First-principles data

the gas-phase dissociative ionization e⁻ + Ir(CO)4 → Ir(CO)3 + CO⁺ + 2 e⁻ was studied in B2GP-PLYP-D3(BJ)//ωB97X-D3(BJ) (remark: not checked against measurements), where its 0 K thermochemical limit for the reaction equals 15.45 eV.
Within ωB97M(2)//PBE0-D3(BJ), the gas-phase reaction In(allyl)Me2 → InMe2 + allyl (remark: not checked against measurements) is found to have a bond dissociation enthalpy, ΔH_298 of 209.5 kJ mol⁻¹.
a free-standing (001) film of 16 cation layers cut from rutile (P42/mnm) SnO2 (bare) was studied in r²SCAN+rVV10 (remark: this method missed its lab check), where its expansion (+) or contraction (−) of the 7–8 cation layer spacing relative to bulk (numbering starts at the outermost layer, both faces averaged) equals -1.0 % and its expansion (+) or contraction (−) of the 8–9 cation layer spacing relative to bulk (numbering starts at the outermost layer, both faces averaged) equals 1.0 %.
C14 ScRu$_{2}$ (DFT-r2SCAN optimised crystal structure) was studied in r²SCAN + spin-orbit coupling, where its areal ballistic conductance for transport normal to the (0001) plane equals 0.889 ×10¹⁵ S/m², its areal ballistic conductance for transport normal to the (10-10) plane equals 0.565 ×10¹⁵ S/m², its areal ballistic conductance for transport normal to the (11-20) plane equals 0.581 ×10¹⁵ S/m² and its areal ballistic conductance for transport normal to the (10-11) plane equals 0.681 ×10¹⁵ S/m².
The reaction O-H* + MoO2Cl2 → O-MoO2Cl* + HCl at a full inhibitor layer of pyrrole (bound by pyrrole + OH* → C4H4N* + H2O; 2.7 per nm²), less one molecule per cell, on amorphous Al$_{2}$O$_{3}$ surface with an OH density of 7.2 nm⁻² (1.11 nm² surface unit cell) was studied in r²SCAN+rVV10 (remark: not checked against measurements; one patch of a glass that a learned potential made; the slab has a lower form), where its E(adsorbed products) − E(separated reactants) equals -0.70 eV and its overall reaction energy, separated reactants to separated products equals -0.12 eV.
the intermediate in the aqueous cleavage of the Si-C bond of Si(OH)F2-CH2SiH3 (a cluster model of SiC or SiCO) by acid hydrolysis with H3O⁺ (3 further explicit waters, etchant at 1 mol/L, associative path; at this point: adduct) was studied in B3LYP-D4/C-PCM (remark: a structure keeps a stray imaginary mode), where its interatomic distance r(Si-C) for the bond to the departing group equals 1.849 Å.
Within ωB97X-D3(BJ), gaseous GeH(NH2)3⁺ (doublet, cation of: triaminogermane) is found to have a Ge partial atomic charge (Hirshfeld) of 0.61 e, a Hirshfeld charge on the terminal H atom bonded to the central Ge of 0.01 e, a least positive Hirshfeld partial charge on an amido (NH2) ligand of 0.01 e, a highest Hirshfeld charge on an NH2 ligand of 0.18 e, a Hirshfeld atomic spin population of germanium of 0.01 and a Hirshfeld spin population on the terminal H atom bonded to the central Ge of 0.00.
The reaction SiH4(g) + Cl* → SiH3* + HCl(g) (exchange with a surface group; the two bonds swap partners) at a surface Si atom on Cl-covered Si(001)-2×1 (surface cell area 2.36 nm²) was studied in ωB97M-V//r²SCAN+rVV10 with a CCSD(T) cluster correction (remark: not checked against measurements), where its reactant adsorption energy (negative if bound) equals -0.13 eV.
Within rev-vdW-DF2//r²SCAN+rVV10, the reaction [CH3S]* + Mo(CO)6 → [CH3S]Mo(CO)5* + CO at a full inhibitor layer of methanethiol (bound by MeSH → CH3S* + ½ H2; 7.8 per nm²) on bare Mo(110) surface (1.54 nm² surface unit cell) (remark: not checked against measurements; a product has no bond to the surface, and might desorb) is found to have an E(adsorbed products) − E(separated reactants) of 0.93 eV and an overall reaction energy, separated reactants to separated products of 1.12 eV.
the gas-phase ion-pair formation e⁻ + GaMe(OAc) → GaMe⁺ + OAc⁻ + e⁻ was studied in ωB97M-V//ωB97X-D3(BJ) (remark: not checked against measurements), where its 0 K thermochemical limit for the reaction equals 7.68 eV.
a rearranged form of amorphous Si3N4 with F and NH, after replacing 3.4 N per nm² by 3 F each (1.16 nm² cell) was studied in r²SCAN+rVV10 (remark: a rebuilt layer, which a real surface needn't reach; one patch of a glass that a learned potential made), where its mean Bader charge before the modification, lifted surface Si bonded to 3 F of the added atoms equals 3.19 e and its mean Bader charge on the modified surface, lifted Si bonded to 3 added F equals 3.35 e.
the reaction CHCHCHCHC* + O* → CHCCHCHC* + OH* on the W(110) surface was studied in RPBE//rev-vdW-DF2 (remark: not checked against measurements), where its ΔE$_{rxn}$ (species adsorbed separately) equals 0.49 eV.
the gas-phase dissociation RuCpCl(CO)2⁻ → RuCpCl(CO)⁻ + CO was studied in ωB97M-V//ωB97X-D3(BJ) (remark: not checked against measurements), where its dissociation energy D_0 equals 0.77 eV.
Within HSE06 hybrid DFT, an O vacancy near the interface of SiO2 on 4H-SiC(11-20) (4.9 Å into the amorphous SiO2 from interface 1, at a site bonded to 2 Si) (remark: one site in one model; a metastable level; this method missed its lab check; includes rebonding) is found to have an offset ΔQ of the potential energy minima in the configuration coordinate diagram, +1/0 of 14.0 amu^½ Å.
the gas-phase dissociative electron attachment e⁻ + TaCl3(OiPr) → TaCl3⁻ + OiPr was studied in B2GP-PLYP-D3(BJ)//ωB97X-D3(BJ) (remark: not checked against measurements; a ground state's spin is unsure), where its 0 K thermochemical limit for the reaction equals 3.56 eV.
The reaction WF6 → WF5* + F* (dissociative adsorption) on bare (10-10) surface of wurtzite ZnO (surface cell area 1.34 nm²) was studied in r²SCAN+rVV10, where its ΔZPE‡ (transition state minus adsorbed state) equals -0.02 eV, its ZPE(TS) − ZPE(separated reactants) equals 0.00 eV, its change in zero-point energy on adsorption, before reaction equals 0.02 eV and its zero-point vibrational energy (ZPVE) correction to the reaction energy of the product relative to the separated reactants equals 0.00 eV.
Al incorporated on the In sublattice in bixbyite indium oxide (In site type: 6 × O at mean 2.19 Å, spin polarization 1 μB at q = +1 and 0 μB at q = 0, metastable minimum used for q = 0) was studied in HSE06 hybrid DFT (remark: from an extrapolated curve; such barriers missed their lab check, and real ones can be far lower), where its Marcus barrier for conduction-band electron capture by the +1 charge state equals 0.12 eV.
the gas-phase reaction Si(NHtBu)4 → Si(NH2)(NHtBu)3 + Me2C=CH2 was studied in transition-state theory on PBE0-D3(BJ) (remark: not checked against measurements), where its lg(k∞/s⁻¹) at T = 200 °C equals -17.0, its lg(k∞/s⁻¹) at T = 300 °C equals -11.7 and its lg(k∞/s⁻¹) at T = 400 °C equals -8.0.
one H2O molecule on free-standing monolayer h-BN with a divacancy (dissociated and chemisorbed) was studied in HSE06-D3(BJ) on r²SCAN+rVV10 geometries (remark: bonds of the sheet break open; one such state, which may not be the lowest), where its computed occupied–unoccupied gap at the Brillouin-zone centre (70-atom periodic sheet) equals 5.65 eV.
aqueous [Ga(CH4N2O)(H2O)5]³⁺ (octahedral, singlet, ligand bound by 1 carbonyl O; ligand, in any protonation state: urea) was studied in B3LYP-D4/C-PCM with no outer waters, where its r(O–H) for the most positive H equals 0.975 Å, its ZPVE equals 504.2 kJ mol⁻¹ and its coordination number of Ga equals 6.
The F-N pair (F off-centre on a vacant Al site and interstitial N) in Al (space group Fm-3m) (108-site supercell, 2.74 Å apart, sharing 1 host neighbour, F beside 3 Al, N beside 4 Al) was studied in r2SCAN meta-GGA, where its excess relaxation volume of the pair over the two separated defects combined equals 1.1 Å³, its greatest distance moved by a host atom equals 0.31 Å, its q$_{Bader}$(F) equals -1.03 e, its shortest F-Al interatomic distance equals 1.90 Å, its off-centre shift of fluorine relative to its lattice site equals 1.68 Å and its q$_{Bader}$(N) equals -2.46 e.
Within transition-state theory on RPBE with r²SCAN+rVV10's prefactor, an isolated Cu adatom at an Ge-alloyed close-packed step edge on Cu(100) (Ge in alternate edge sites) (remark: the same calculation in r2SCAN+rVV10 missed its lab check on barriers; the added element's arrangement is assumed) is found to have a Γ$_{edge}$ per path for hops along the step foot at 25 °C of 1.4e+07 s⁻¹, a Γ$_{edge}$ per path for hops along the step foot at 100 °C of 1.7e+08 s⁻¹, a Γ$_{edge}$ per path for hops along the step foot at 250 °C of 3e+09 s⁻¹ and a Γ$_{edge}$ per path for hops along the step foot at 400 °C of 1.5e+10 s⁻¹.
Within ωB97M-V//ωB97X-D3(BJ), gaseous HfCl(OMe)2⁻ (anion of: chlorodimethoxohafnium) is found to have a spin degeneracy of the electronic ground state of 1.
Within r²SCAN+rVV10, a substrate-free ZrO$_{2}$ film 7 cation layers thick, cut parallel to the (112) plane of the tetragonal P42/nmc crystal (indices based on a 3.6 × 3.6 × 5.2 Å unit cell, bare surfaces) (remark: not checked against measurements; the k-mesh can miss a band edge) is found to have an E$_{vac}$ − E$_{CBM}$(bulk) averaged over both faces of 2.59 eV.
the gas-phase dissociation SiMe3(SMe) → SiMe2(SMe) + CH3 was studied in CCSD(T)//ωB97X-D3(BJ) (remark: not checked against measurements), where its bond cleavage energy at 0 K equals 3.86 eV.
Within rev-vdW-DF2, SiF$_{3}$I adsorbate on the silicon-terminated (111) face of TiSi$_{2}$ in the C54 structure is found to have a ZPE change on adsorption of 0.02 eV, a net Bader charge of the adsorbate of -0.04 e, a work-function difference between the surface with and without the adsorbate, one adsorbate per 1.36 nm² of 0.04 eV and a highest harmonic vibrational frequency of the adsorbate of 944 cm-1.
Within LAK on r²SCAN geometries, an O atom (bonded to 1 Ga and 3 Zn; 3.32 Å from the defect) at an O vacancy (charge +2; the missing O was bonded to 1 In, 1 Ga and 2 Zn; nearest metals In at 2.4 Å, Zn at 2.5 Å, Zn at 2.8 Å, Ga at 3.0 Å and Ga at 3.3 Å) in amorphous In-Ga-Zn oxide (In:Ga:Zn = 1:3:2) (remark: such values missed their lab check; a learned potential made the glass; the sign means little, as η is near 1) is found to have a NQCC C_Q for ¹⁷O of 3.81 MHz.
the gas-phase dissociative electron attachment e⁻ + AlHCl2 → AlHCl + Cl⁻ was studied in B2GP-PLYP-D3(BJ)//ωB97X-D3(BJ) (remark: not checked against measurements), where its 0 K thermochemical limit for the reaction equals 1.49 eV.
Within HSE06//r²SCAN+rVV10, the reaction OH(surface) + HCl(g) → Cl(surface) + H2O(g) on hydroxylated monoclinic HfO$_{2}$(001) surface bearing 7.6 bridging OH/nm², after 1.9 OH/nm² were substituted by Cl (surface unit cell of 1.05 nm²) (remark: not checked against measurements) is found to have a mean energy of reaction for building up this coverage from zero of -0.09 eV and a mean ΔE$_{rxn}$ from 0.9 nm⁻² up to this coverage of -0.26 eV.
Ru3Al2B2 (space group Cmmm) (r2SCAN structure, axes c < a < b) was studied in r²SCAN + Boltzmann transport with a constant mean free path (remark: this method missed its lab check; the bands' parts of the mean Hall coefficient nearly cancel, so unequal scattering could change even its sign), where its 1/(e·abs(mean R$_{H}$)) at 295 K equals 12.9 ×10²² cm⁻³ and its Hall mobility per nanometre of carrier mean free path (T = 295 K) equals 0.333 cm²/(V s).
Within transition-state theory on rev-vdW-DF2//r²SCAN+rVV10, the reaction CoCp(CO)2 → CoCp(CO)2* (between the inhibitors; CoCp(CO)2 = dicarbonyl(cyclopentadienyl)cobalt) at a full inhibitor layer of (dimethylamino)trimethylsilane (bound by SiMe3(NMe2) → SiC5H14N* + ½ H2; 1.9 per nm²) on bare Ru(0001) (1.57 nm² cell, gas at 10 Pa) (remark: not checked against measurements; from a constrained structure, not a true saddle; its electronic state is in doubt; other bonds change too; the inhibitors move aside, over an unknown barrier; the top may be a constrained point on the way into the layer; with estimated vibrations) is found to have a log10 of net reaction events per site per second at 150 °C, disregarding competing reactions of -9.9, a log10 of net reaction events per site per second at 250 °C, disregarding competing reactions of -8.3 and a log10 of net reaction events per site per second at 350 °C, disregarding competing reactions of -7.1.
Within ωB97M-V//ωB97X-D3(BJ), GaH(NH$_{2}$)(g) dissociating to GaH(g) and NH$_{2}$(g) (remark: not checked against measurements) is found to have a bond cleavage energy at 0 K of 2.11 eV.